| Crystal | Space group | Case | Theory | Remark | Result |
|---|---|---|---|---|---|
| OH-terminated α-cristobalite SiO2(101) with 4.9 single Si-OH groups per nm² | - | band of the antisymmetric C-H stretch of CH3 bonded to C (mixed with the C-H stretch of CH2 bonded to C and N; 13 modes per cell) at the reacting site after the step O-H* + Hf(NEt2)4 → O-Hf(NEt2)3* + HNEt2, cell area 1.6 nm² | r2SCAN+rVV10 | the product may have lower forms | mean length of the stretching bonds 1.093 Å; Cartesian force constant between the bond's two atoms (along the bond) 29.7 eV/Å² |
| gas-phase protolysis SiH3N(CH3)2 + (CH3)2NNH2 → SiH2(N(CH3)2)(NHN(CH3)2) + H2 | - | - | transition-state theory with Eckart tunneling on PW6B95-D3(BJ)//ωB97X-D3(BJ) | the same calculation in ωB97M-V missed its lab check on rates | log10 of the rate constant in cm³ molecule⁻¹ s⁻¹ (100 °C, high-pressure limit) -35.1; log10 of the rate constant in cm³ molecule⁻¹ s⁻¹ (200 °C, high-pressure limit) -31.3; log10 of the rate constant in cm³ molecule⁻¹ s⁻¹ (300 °C, high-pressure limit) -28.7; log10 of the rate constant in cm³ molecule⁻¹ s⁻¹ (400 °C, high-pressure limit) -26.8 |
| amorphous indium gallium zinc oxide with an atomic ratio of In:Ga:Zn = 2:1:2 | - | O atom (bonded to 1 In, 1 Ga and 2 Zn at 1.98 to 2.19 Å), pristine, quenched model 5 | r2SCAN | such values missed their lab check; a learned potential made the glass | quadrupole coupling C_Q of ¹⁷O 2.39 MHz; field-gradient asymmetry η 0.79 |
| amorphous indium gallium zinc oxide with an atomic ratio of In:Ga:Zn = 1:2:1 | - | O atom (bonded to 1 In, 2 Ga and 1 Zn; 2.54 Å from the defect) at interstitial H (charge +1; as a hydroxyl; nearest metals Zn at 2.3 Å, In at 2.4 Å, Ga at 2.6 Å, In at 2.6 Å and Ga at 2.8 Å) | r2SCAN | not checked against measurements; a learned potential made the glass; without the cell's charged background, about 0.2 eV higher per unit of positive charge; with the core hole its sign may differ | initial-state O 1s binding-energy shift (relative to its element's mean in the defect-free film) 0.73 eV; initial-state O 1s binding-energy shift (relative to the same atom without the defect) 0.04 eV |
| Si–O cleavage reaction Si(CH3)2(OH)–OSiH3 + 2 HF in water (cluster model of low-k OSG) | - | 1 mol dm⁻³ preassociated etchant, 3 further water molecules treated explicitly, direct adduct-free route, not the lowest-lying one located | LC-ωPBE-D3(BJ)/SMD//B3LYP-D4 | this method missed its lab check | Gibbs energy barrier at 25 °C (largest rise from the reactants or any minimum reached first) 81.7 kJ/mol |
| molybdenite (molybdenum disulfide) | P63/mmc | F-O pair (F_{S}–O_{S}), 2H structure with measured lattice constants, Cs-symmetric defect in charge state -1 | PBEsol | - | mean distance from O to 3 Mo neighbours (for the defect's O) 2.038 Å; mean distance from F to 2 Mo neighbours (for the defect's F) 2.129 Å |
| the aqueous equilibrium [Au(C2H3N3)(OH)] + C2H2N3⁻ ⇌ [Au(C2H2N3)2]⁻ + H2O | - | ligand, in any protonation state: 1,2,4-triazole | r2SCAN-D4/SMD//B3LYP-D4 with 12 explicit outer waters | the same calculation in ωB97M-V/SMD missed its lab check; the method's mean absolute error on like measurements is 2.9 log units | log10 of the binding constant at 25 °C 12.2 |
| HfZrO4 (HZO) | P-1 | Be incorporated on the Hf sublattice, ordered phase of the alloy | r2SCAN | this charge state isn't settled | Bader charge of the Be atom (defect charge +2) 1.77 e; Bader charge of the Be atom (defect charge +1) 1.77 e; Bader charge of the Be atom (defect charge -2) 1.76 e |
| Cl-covered Ge(001)-2×1 | - | reaction GeH4(g) + Cl* → GeH3* + HCl(g) (exchange with a surface group; the two bonds swap partners) at a surface Sn atom next to Ge, 2.56 nm² cell | HSE06-D3(BJ)//r2SCAN+rVV10 | not checked against measurements | activation barrier (from the adsorbed state) 1.49 eV; transition-state energy (relative to the separated reactants) 1.26 eV; reverse barrier (from the adsorbed products) 1.46 eV; overall barrier (largest rise from any state to a later one, desorption included) 1.49 eV |
| reaction acac* → CH3C(O)CHC(CH2)O* + H* on Al/Cu-terminated θ-CuAl2(101) | - | acac: acetylacetonate | rev-vdW-DF2 | not checked against measurements | reaction energy (each species adsorbed separately) 0.11 eV |
| monoclinic hafnium oxide | P21/c | Ca-N pair (Ca_{Hf}–N_{O}), lowest-energy configuration for each charge state | r2SCAN | not checked against measurements | relaxation volume (charge 0) 7.0 Å³ |
| the gas-phase dissociative electron attachment e⁻ + WOCl4(py) → WOCl3(py)⁻ + Cl | - | py: pyridine | r2SCAN-D4//ωB97X-D3(BJ) | not checked against measurements | thermochemical threshold energy at 0 K 0.57 eV |
| Ni(CH2CHCH2)2* → Ni(CH2CHCH2)* + CH2CHCH2* on the (110) face of NiAl, Al/Ni-terminated, with 5.3 C2H5 nm⁻² preadsorbed | - | surface cell area 0.94 nm² | RPBE//rev-vdW-DF2 | the layer has a lower arrangement that the search missed; the layer rearranges into a higher form than its reference, and a lower one may exist; it binds differently on the clean surface | energy of the transition state less that on the clean surface, both relative to the gas 3.12 eV |
| non-crystalline Ga-Zn oxide of metal composition Ga:Zn = 1:1 | - | O atom (bonded to 2 Ga and 1 Zn; 2.90 Å from the defect) at an O vacancy (charge +2; the missing O was bonded to 2 Ga and 1 Zn; nearest metals Zn at 2.5 Å, Ga at 2.9 Å, Ga at 2.9 Å, Zn at 2.9 Å and Ga at 3.1 Å) | r2SCAN | not checked against measurements; a learned potential made the glass; includes a lasting rearrangement of the glass; without the cell's charged background, about 0.2 eV higher per unit of positive charge; with the core hole its sign may differ | initial-state O 1s binding-energy shift (relative to its element's mean in the defect-free film) -0.17 eV; initial-state O 1s binding-energy shift (relative to the same atom without the defect) -0.04 eV |
| clean AlN(10-10) | - | C atom (bonded to 2 C and F) of intact adsorbed hexafluorobutadiene, areal coverage of 1.08 per square nanometer | PBEsol ΔSCF on r2SCAN+rVV10 geometries | its lab check passed, but had no case like this; at best metastable, as a reacted form is lower; less sure, as electrons probably drifted into a level that the hole pulls down | core-level C 1s binding energy (from the vacuum level of the adsorbate-free surface, calibrated to one measured line) 292.17 eV |
| ZnTe (zinc telluride) | - | Cl incorporated on the Te sublattice, N↑ − N↓ equivalent to 1 μB at q = 0 and 0 μB at q = -1 | HSE06 | one charge is never the lowest (negative U); such energies were too low in their lab check | vertical photoionization energy (electron release from charge -1) 1.57 eV; vertical emission energy if radiative (hole capture at charge -1) 0.67 eV |
| amorphous In-Ga oxide (In:Ga = 1:2) | - | O atom (bonded to 1 In and 2 Ga; 1.82 Å from the defect) at interstitial H (charge -1; as a hydroxyl; nearest metals Ga at 2.4 Å, Ga at 2.6 Å, In at 2.6 Å, Ga at 2.7 Å and In at 3.0 Å) | r2SCAN | not checked against measurements; a learned potential made the glass; metals trap two of the electrons, and in HSE06 such forms are almost never as stable as charge +1; without the cell's charged background, about 0.2 eV higher per unit of positive charge; with the core hole its sign may differ | initial-state O 1s binding-energy shift (relative to its element's mean in the defect-free film) -0.35 eV; initial-state O 1s binding-energy shift (relative to the same atom without the defect) 0.13 eV |
| Pt2Si (diplatinum silicide) | I4/mmm | freestanding 2.96-nm-thick (101)-oriented thin film, 27 atomic planes, both surfaces ending in Pt 0.82 Å above the adjacent Si plane as cut | r2SCAN | - | relaxed interlayer spacing (layers 1 and 2 from the top) 0.520 Å; relaxed interlayer spacing (layers 2 and 3 from the top) 0.922 Å; relaxed interlayer spacing (layers 3 and 4 from the top) 1.597 Å |
| amorphous indium gallium zinc oxide with an atomic ratio of In:Ga:Zn = 1:4:1 | - | In atom (neighbours O at 2.12, 2.13, 2.16 and 2.27 Å; H at 1.77 Å; nearest metal Ga at 3.17 Å; 1.77 Å from the defect) at an O vacancy holding two H (charge 0; as two H on metals; the missing O was bonded to 1 In, 1 Ga and 1 Zn; nearest metals Ga at 1.7 Å, Zn at 2.1 Å, In at 2.3 Å, Ga at 3.3 Å and Ga at 3.7 Å) | HSE06 ΔSCF on r2SCAN geometries | not checked against measurements; a learned potential made the glass | core-level In 3d binding-energy shift (relative to its element's mean in the defect-free film) 0.03 eV |
| TiB2 (titanium diboride) | P6/mmm | interstitial N atom, alternative low-energy site, N coordinated by 2 B, 1.10 Å from the nearest ideal B position | r2SCAN | not checked against measurements | relative energy (above r2SCAN's most stable site, which has N next to 2 B, host B displaced off the lattice sites; without zero-point energy) 0.11 eV |
| C (carbon) | Fd-3m | Si–vacancy pair (Si_{C}–V_{C}), N↑ − N↓ equivalent to 1 μB at q = +1 and 2 μB at q = 0 | HSE06 | from an extrapolated curve; such barriers missed their lab check, and real ones can be far lower | classical capture barrier from the configuration-coordinate curves (hole capture at charge 0) 0.00 eV |
| amorphous In-Ga-Zn oxide (In:Ga:Zn = 5:1:6) | - | O atom (bonded to 2 In and 2 Ga; to 1 In and 2 Ga without the defect; 2.52 Å from the defect) at an O vacancy with one H 2.7 Å away (charge -1; as H on metal; the missing O was bonded to 2 In and 2 Zn; the metals nearest to the vacant site are In at 1.7 Å, Zn at 1.9 Å, In at 2.0 Å, Zn at 2.7 Å and Ga at 3.6 Å) | r2SCAN | such values missed their lab check; a learned potential made the glass; it may ionize in a larger cell; metals trap two of the electrons, and in HSE06 such forms are almost never as stable as charge +1 | quadrupole coupling C_Q of ¹⁷O -3.12 MHz; field-gradient asymmetry η 0.89 |
| short-circuited VN(001)/wurtzite Al0.67Sc0.33N(0001)/VN(001) capacitor | - | abrupt-interface single-domain slab with 8 cation planes, minority cations forming ordered zigzag chains, film lattice imposed in plane on NaCl-structure VN, polarization directed toward higher plane numbers | r2SCAN+rVV10 | not checked against measurements | out-of-plane polar cation-anion offset in cation plane 1 0.45 Å; out-of-plane polar cation-anion offset in cation plane 2 0.47 Å; out-of-plane polar cation-anion offset in cation plane 3 0.47 Å; out-of-plane polar cation-anion offset in cation plane 4 0.47 Å; out-of-plane polar cation-anion offset in cation plane 5 0.47 Å; out-of-plane polar cation-anion offset in cation plane 6 0.46 Å |
| amorphous indium gallium zinc oxide with an atomic ratio of In:Ga:Zn = 2:1:1 | - | O atom (neighbours In at 2.08 Å (which has 6 O), In at 2.09 Å (6 O), In at 2.16 Å (6 O)), defect-free quenched configuration #8, spectral broadening 1 eV, measured ZnO peak used as the energy calibration standard | r2SCAN with a full core hole | not checked against measurements; a learned potential made the glass | peak cross-section of the O K-edge absorption (1st of 2 peaks) 1.06 Mb; peak cross-section of the O K-edge absorption (2nd of 2 peaks) 0.78 Mb |